Calculated properties

gaseous Co(C2H4) (name: (ethylene)cobalt) was studied in binary-encounter-Bethe (BEB) theory on G0W0 levels//ωB97X-D3(BJ) (remark: not checked against measurements; a ground state's spin is unsure; spin-contaminated), where its total EI cross section (8 eV) equals 0.357 Å², its total EI cross section (10 eV) equals 0.931 Å², its total EI cross section (12 eV) equals 1.62 Å², its total EI cross section (15 eV) equals 2.78 Å², its total EI cross section (20 eV) equals 4.79 Å² and its total EI cross section (30 eV) equals 7.65 Å².

gaseous Nb(OEt)2 (name: diethoxoniobium) was studied in binary-encounter-Bethe (BEB) theory on G0W0 levels//ωB97X-D3(BJ) (remark: not checked against measurements), where its total EI cross section (8 eV) equals 0.458 Å², its total EI cross section (10 eV) equals 1.34 Å², its total EI cross section (12 eV) equals 2.55 Å², its total EI cross section (15 eV) equals 4.89 Å², its total EI cross section (20 eV) equals 9.48 Å² and its total EI cross section (30 eV) equals 15.8 Å².

gaseous Zr(NMe2)3 (name: tris(dimethylamido)zirconium) was studied in binary-encounter-Bethe (BEB) theory on G0W0 levels//ωB97X-D3(BJ) (remark: not checked against measurements), where its total EI cross section (8 eV) equals 0.882 Å², its total EI cross section (10 eV) equals 2.39 Å², its total EI cross section (12 eV) equals 4.16 Å², its total EI cross section (15 eV) equals 7.38 Å², its total EI cross section (20 eV) equals 14.4 Å² and its total EI cross section (30 eV) equals 24.0 Å².

gaseous Zr(NMe2)3(OSiH3) (name: tris(dimethylamido)(siloxo)zirconium) was studied in binary-encounter-Bethe (BEB) theory on Hartree-Fock orbitals with an ωB97M-V threshold (remark: not checked against measurements), where its total EI cross section (8 eV) equals 0.0156 Å², its total EI cross section (10 eV) equals 0.922 Å², its total EI cross section (12 eV) equals 2.00 Å², its total EI cross section (15 eV) equals 4.69 Å², its total EI cross section (20 eV) equals 11.5 Å² and its total EI cross section (30 eV) equals 21.8 Å².

Within binary-encounter-Bethe (BEB) theory on G0W0 levels//ωB97X-D3(BJ), gaseous CoCp(C4H6) (name: (butadiene)(cyclopentadienyl)cobalt) (remark: not checked against measurements) is found to have a total EI cross section (8 eV) of 0.131 Å², a total EI cross section (10 eV) of 1.00 Å², a total EI cross section (12 eV) of 2.20 Å², a total EI cross section (15 eV) of 4.81 Å², a total EI cross section (20 eV) of 10.1 Å² and a total EI cross section (30 eV) of 18.0 Å².

Within binary-encounter-Bethe (BEB) theory on G0W0 levels//ωB97X-D3(BJ), gaseous InMe(OtBu) (name: (tert-butoxo)(methyl)indium) (remark: not checked against measurements) is found to have a total EI cross section (8 eV) of 0.0751 Å², a total EI cross section (10 eV) of 0.476 Å², a total EI cross section (12 eV) of 1.25 Å², a total EI cross section (15 eV) of 3.45 Å², a total EI cross section (20 eV) of 8.23 Å² and a total EI cross section (30 eV) of 15.0 Å².

gaseous Ru(chd)(CO)2 (name: dicarbonyl(1,3-cyclohexadiene)ruthenium) was studied in binary-encounter-Bethe (BEB) theory on G0W0 levels//ωB97X-D3(BJ) (remark: not checked against measurements), where its total EI cross section (8 eV) equals 0.00795 Å², its total EI cross section (10 eV) equals 0.942 Å², its total EI cross section (12 eV) equals 2.35 Å², its total EI cross section (15 eV) equals 5.13 Å², its total EI cross section (20 eV) equals 11.0 Å² and its total EI cross section (30 eV) equals 19.6 Å².

Within binary-encounter-Bethe (BEB) theory on Hartree-Fock orbitals with an ωB97M-V threshold, gaseous Co(CO)2(NO)(py) (name: dicarbonyl(nitrosyl)(pyridine)cobalt) (remark: not checked against measurements; its ionization threshold is unsure; spin-contaminated) is found to have a total EI cross section (8 eV) of 0.195 Å², a total EI cross section (10 eV) of 0.605 Å², a total EI cross section (12 eV) of 1.17 Å², a total EI cross section (15 eV) of 2.49 Å², a total EI cross section (20 eV) of 5.60 Å² and a total EI cross section (30 eV) of 12.0 Å².

Within binary-encounter-Bethe (BEB) theory on G0W0 levels//ωB97X-D3(BJ), gaseous Al(Me-amd) (name: (N,N'-dimethylacetamidinato)aluminium) (remark: not checked against measurements) is found to have a total EI cross section (8 eV) of 0.460 Å², a total EI cross section (10 eV) of 1.62 Å², a total EI cross section (12 eV) of 2.71 Å², a total EI cross section (15 eV) of 4.75 Å², a total EI cross section (20 eV) of 8.86 Å² and a total EI cross section (30 eV) of 14.5 Å².

Within binary-encounter-Bethe (BEB) theory on Hartree-Fock orbitals with an ωB97M-V threshold, gaseous Ni(C2H4)(CO)2 (name: dicarbonyl(ethylene)nickel) (remark: not checked against measurements; its ionization threshold is unsure) is found to have a total EI cross section (8 eV) of 0.00531 Å², a total EI cross section (10 eV) of 0.221 Å², a total EI cross section (12 eV) of 0.616 Å² and a total EI cross section (15 eV) of 1.42 Å².

gaseous FeCp2 (name: bis(cyclopentadienyl)iron) was studied in binary-encounter-Bethe (BEB) theory on Hartree-Fock orbitals with an ωB97M-V threshold (remark: not checked against measurements; its ionization threshold is unsure), where its total EI cross section (8 eV) equals 0.276 Å², its total EI cross section (10 eV) equals 1.05 Å², its total EI cross section (12 eV) equals 2.59 Å², its total EI cross section (15 eV) equals 4.84 Å², its total EI cross section (20 eV) equals 9.77 Å² and its total EI cross section (30 eV) equals 17.4 Å².

Within binary-encounter-Bethe (BEB) theory on G0W0 levels//ωB97X-D3(BJ), gaseous MoCl3(PMe3) (name: trichloro(trimethylphosphine)molybdenum) (remark: not checked against measurements; a ground state's spin is unsure) is found to have a total EI cross section (8 eV) of 0.0727 Å², a total EI cross section (10 eV) of 0.546 Å², a total EI cross section (12 eV) of 1.73 Å², a total EI cross section (15 eV) of 5.72 Å², a total EI cross section (20 eV) of 12.8 Å² and a total EI cross section (30 eV) of 22.1 Å².

Within binary-encounter-Bethe (BEB) theory on G0W0 levels//ωB97X-D3(BJ), gaseous Ni(vtms)(CO)3 (name: tricarbonyl(vinyltrimethylsilane)nickel) (remark: not checked against measurements) is found to have a total EI cross section (8 eV) of 0.0142 Å², a total EI cross section (10 eV) of 0.494 Å², a total EI cross section (12 eV) of 1.42 Å², a total EI cross section (15 eV) of 3.66 Å², a total EI cross section (20 eV) of 9.81 Å² and a total EI cross section (30 eV) of 19.5 Å².